NaInCl2F2 in P2/c by DFT (r2SCAN) -> electron effective mass mn* (density of states) 0.56 m₀, 300 K effective density of conduction-band states NC 1e+19 cm^-3, energy of the next conduction band above the lowest one 0.79 eV, hole effective mass 2.5 m₀, valence band DOS mass 6.5 m₀, 300 K effective density of valence-band states NV 4.2e+20 cm^-3
C11H17NO3S in P-1 by r2SCAN+rVV10 -> electron effective mass mn* (density of states) 14 m₀, 300 K effective density of conduction-band states NC 1.4e+21 cm^-3, energy of the next conduction band above the lowest one 0.00 eV, hole effective mass 11 m₀, valence band DOS mass 11 m₀, 300 K effective density of valence-band states NV 9.3e+20 cm^-3
Ca2PtIrO6 in C2/m by DFT (r2SCAN) -> electron effective mass mn* (density of states) 19 m₀, 300 K effective density of conduction-band states NC 2.1e+21 cm^-3, E(next same-spin CB) − E(lowest CB) 0.21 eV, hole effective mass 2.2 m₀, valence band DOS mass 4.5 m₀, 300 K effective density of valence-band states NV 2.4e+20 cm^-3
Cs3RbAg2As2 in Pm by r2SCAN+rVV10 -> electron effective mass mn* (density of states) 0.51 m₀, 300 K effective density of conduction-band states NC 9e+18 cm^-3, energy of the next conduction band above the lowest one 0.33 eV, hole effective mass 2.1 m₀, valence band DOS mass 2.0 m₀, 300 K effective density of valence-band states NV 6.9e+19 cm^-3
Rb3YTa2O8 in P-3m1 by DFT (r2SCAN) -> electron effective mass mn* (density of states) 0.50 m₀, 300 K effective density of conduction-band states NC 8.8e+18 cm^-3, energy of the next conduction band above the lowest one 0.17 eV, hole effective mass 4.5 m₀, valence band DOS mass 9.5 m₀, 300 K effective density of valence-band states NV 7.3e+20 cm^-3
Zr3TeCl7 in P3m1 by r2SCAN+rVV10 -> electron effective mass mn* (density of states) 6.8 m₀, 300 K effective density of conduction-band states NC 4.4e+20 cm^-3, E(next same-spin CB) − E(lowest CB) 0.26 eV, hole effective mass 8.4 m₀, valence band DOS mass 7.8 m₀, 300 K effective density of valence-band states NV 5.4e+20 cm^-3
KPbCoCl5 in C2/c by r2SCAN+U+rVV10 -> electron effective mass mn* (density of states) 12 m₀, 300 K effective density of conduction-band states NC 1.1e+21 cm^-3, E(next same-spin CB) − E(lowest CB) 0.00 eV, hole effective mass 2.6 m₀, valence band DOS mass 4.5 m₀, 300 K effective density of valence-band states NV 2.4e+20 cm^-3
RbLiNpO3 in Cmcm by DFT (r2SCAN) -> electron effective mass mn* (density of states) 4.5 m₀, 300 K effective density of conduction-band states NC 2.4e+20 cm^-3, E(next same-spin CB) − E(lowest CB) 0.05 eV, ΔE from CBM to opposite-spin CBM 0.87 eV, hole effective mass 13 m₀, valence band DOS mass 12 m₀
Sr(NO3)2 in Pa-3 by DFT (r2SCAN) -> electron effective mass mn* (density of states) 24 m₀, 300 K effective density of conduction-band states NC 3e+21 cm^-3, energy of the next conduction band above the lowest one 0.00 eV, hole effective mass 11 m₀, valence band DOS mass 18 m₀, 300 K effective density of valence-band states NV 2e+21 cm^-3
K2Os(NO)(NO2)2Cl3 in P2_1/m by DFT (r2SCAN) -> electron effective mass mn* (density of states) 5.8 m₀, 300 K effective density of conduction-band states NC 3.5e+20 cm^-3, energy of the next conduction band above the lowest one 0.04 eV, hole effective mass 8.5 m₀, valence band DOS mass 11 m₀, 300 K effective density of valence-band states NV 9.2e+20 cm^-3
CsRbIn2Cl4 in P2/m by r2SCAN+rVV10 -> electron effective mass mn* (density of states) 0.52 m₀, 300 K effective density of conduction-band states NC 9.4e+18 cm^-3, energy of the next conduction band above the lowest one 0.65 eV, hole effective mass 2.6 m₀, valence band DOS mass 3.2 m₀, 300 K effective density of valence-band states NV 1.5e+20 cm^-3
Bi2FeGaO6 in P2_1/c by r2SCAN+U -> electron effective mass mn* (density of states) 7.1 m₀, 300 K effective density of conduction-band states NC 4.8e+20 cm^-3, E(next same-spin CB) − E(lowest CB) 0.00 eV, hole effective mass 2.0 m₀, valence band DOS mass 4.4 m₀, 300 K effective density of valence-band states NV 2.3e+20 cm^-3
EuHf(PO4)2 in C2/m by DFT (r2SCAN) -> electron effective mass mn* (density of states) 1.1 m₀, 300 K effective density of conduction-band states NC 3e+19 cm^-3, E(next same-spin CB) − E(lowest CB) 0.49 eV, ΔE from CBM to opposite-spin CBM 0.10 eV, valence band DOS mass 44 m₀, 300 K effective density of valence-band states NV 7.3e+21 cm^-3
TiGeTe6 in C2/m by r2SCAN+rVV10 -> electron effective mass mn* (density of states) 0.59 m₀, 300 K effective density of conduction-band states NC 1.1e+19 cm^-3, energy of the next conduction band above the lowest one 0.27 eV, hole effective mass 0.32 m₀, valence band DOS mass 1.5 m₀, 300 K effective density of valence-band states NV 4.8e+19 cm^-3
C4H17N8O4PS2 in P-1 by r2SCAN+rVV10 -> electron effective mass mn* (density of states) 6.3 m₀, 300 K effective density of conduction-band states NC 3.9e+20 cm^-3, energy of the next conduction band above the lowest one 0.11 eV, hole effective mass 18 m₀, valence band DOS mass 9.9 m₀, 300 K effective density of valence-band states NV 7.8e+20 cm^-3
Ba4SrS5 in Immm by r2SCAN+rVV10 -> electron effective mass mn* (density of states) 0.99 m₀, 300 K effective density of conduction-band states NC 2.5e+19 cm^-3, energy of the next conduction band above the lowest one 0.02 eV, hole effective mass 0.93 m₀, valence band DOS mass 2.6 m₀, 300 K effective density of valence-band states NV 1.1e+20 cm^-3
TlSc2I6 in C2/m by r2SCAN+rVV10 -> electron effective mass mn* (density of states) 2.4 m₀, 300 K effective density of conduction-band states NC 9.1e+19 cm^-3, E(next same-spin CB) − E(lowest CB) 0.09 eV, hole effective mass 7.5 m₀, valence band DOS mass 11 m₀, 300 K effective density of valence-band states NV 8.9e+20 cm^-3
TlMnScSe3 in Cmcm by r2SCAN+rVV10 -> electron effective mass mn* (density of states) 6.0 m₀, 300 K effective density of conduction-band states NC 3.7e+20 cm^-3, E(next same-spin CB) − E(lowest CB) 0.00 eV, hole effective mass 1.0 m₀, valence band DOS mass 2.5 m₀, 300 K effective density of valence-band states NV 9.7e+19 cm^-3
TlPdBr3 in C2/c by r2SCAN+rVV10 -> electron effective mass mn* (density of states) 1.1 m₀, 300 K effective density of conduction-band states NC 3e+19 cm^-3, energy of the next conduction band above the lowest one 0.57 eV, hole effective mass 1.1 m₀, valence band DOS mass 3.3 m₀, 300 K effective density of valence-band states NV 1.5e+20 cm^-3
NaCdVCl6 in P-31c by r2SCAN+U+rVV10 -> electron effective mass mn* (density of states) 6.8 m₀, 300 K effective density of conduction-band states NC 4.4e+20 cm^-3, E(next same-spin CB) − E(lowest CB) 0.00 eV, hole effective mass 12 m₀, valence band DOS mass 15 m₀, 300 K effective density of valence-band states NV 1.5e+21 cm^-3
C12H17Cl3N2Pd in P-1 by r2SCAN+rVV10 -> electron effective mass mn* (density of states) 9.9 m₀, 300 K effective density of conduction-band states NC 7.9e+20 cm^-3, energy of the next conduction band above the lowest one 0.00 eV, valence band DOS mass 18 m₀, 300 K effective density of valence-band states NV 1.9e+21 cm^-3, energy separation ΔE to the next valence band 0.01 eV
CaYPS in R3m by DFT (r2SCAN) -> electron effective mass mn* (density of states) 0.91 m₀, 300 K effective density of conduction-band states NC 2.2e+19 cm^-3, energy of the next conduction band above the lowest one 3.02 eV, hole effective mass 0.62 m₀, valence band DOS mass 0.97 m₀, 300 K effective density of valence-band states NV 2.4e+19 cm^-3
orthorhombic samarium aluminate by DFT (r2SCAN) -> electron effective mass mn* (density of states) 0.87 m₀, 300 K effective density of conduction-band states NC 2e+19 cm^-3, energy of the next conduction band above the lowest one 0.55 eV, hole effective mass 2.2 m₀, valence band DOS mass 4.7 m₀, 300 K effective density of valence-band states NV 2.6e+20 cm^-3
SrLaAl3O7 in Cmm2 by DFT (r2SCAN) -> electron effective mass mn* (density of states) 0.50 m₀, 300 K effective density of conduction-band states NC 8.9e+18 cm^-3, energy of the next conduction band above the lowest one 0.44 eV, hole effective mass 6.2 m₀, valence band DOS mass 7.9 m₀, 300 K effective density of valence-band states NV 5.5e+20 cm^-3
C5H5ClN2 in P2_1/c by r2SCAN+rVV10 -> electron effective mass mn* (density of states) 4.3 m₀, 300 K effective density of conduction-band states NC 2.2e+20 cm^-3, energy of the next conduction band above the lowest one 0.00 eV, hole effective mass 3.3 m₀, valence band DOS mass 3.8 m₀, 300 K effective density of valence-band states NV 1.9e+20 cm^-3
EuLu2F8 in C2/m by DFT (r2SCAN) -> electron effective mass mn* (density of states) 0.37 m₀, 300 K effective density of conduction-band states NC 5.6e+18 cm^-3, E(next same-spin CB) − E(lowest CB) 0.91 eV, ΔE from CBM to opposite-spin CBM 0.17 eV, VB1–VB2 splitting in the spin channel of the VBM 0.00 eV
NaBe2AsH2 in P2_1/m by DFT (r2SCAN) -> electron effective mass mn* (density of states) 1.7 m₀, 300 K effective density of conduction-band states NC 5.4e+19 cm^-3, energy of the next conduction band above the lowest one 0.48 eV, hole effective mass 1.3 m₀, valence band DOS mass 2.5 m₀, 300 K effective density of valence-band states NV 1e+20 cm^-3
RbGaSi3O8 in P-1 by DFT (r2SCAN) -> electron effective mass mn* (density of states) 0.49 m₀, 300 K effective density of conduction-band states NC 8.7e+18 cm^-3, energy of the next conduction band above the lowest one 2.40 eV, hole effective mass 9.1 m₀, valence band DOS mass 11 m₀, 300 K effective density of valence-band states NV 9.5e+20 cm^-3
Eu2H2IBr in P4mm by r2SCAN+rVV10 -> electron effective mass mn* (density of states) 0.45 m₀, 300 K effective density of conduction-band states NC 7.5e+18 cm^-3, E(next same-spin CB) − E(lowest CB) 0.64 eV, ΔE from CBM to opposite-spin CBM 0.44 eV, hole effective mass 41 m₀, valence band DOS mass 34 m₀
Cs2NaCeF6 elpasolite by r2SCAN+U -> electron effective mass mn* (density of states) 39 m₀, 300 K effective density of conduction-band states NC 6e+21 cm^-3, E(next same-spin CB) − E(lowest CB) 0.00 eV, ΔE from CBM to opposite-spin CBM 0.70 eV, valence band DOS mass 33 m₀, 300 K effective density of valence-band states NV 4.8e+21 cm^-3
rubidium dichromate in C2/c by DFT (r2SCAN) -> electron effective mass mn* (density of states) 17 m₀, 300 K effective density of conduction-band states NC 1.8e+21 cm^-3, energy of the next conduction band above the lowest one 0.00 eV, hole effective mass 27 m₀, valence band DOS mass 22 m₀, 300 K effective density of valence-band states NV 2.5e+21 cm^-3
(H3O)Br·2H2O in P1 by r2SCAN+rVV10 -> electron effective mass mn* (density of states) 0.43 m₀, 300 K effective density of conduction-band states NC 7e+18 cm^-3, energy of the next conduction band above the lowest one 2.27 eV, hole effective mass 5.2 m₀, valence band DOS mass 7.2 m₀, 300 K effective density of valence-band states NV 4.9e+20 cm^-3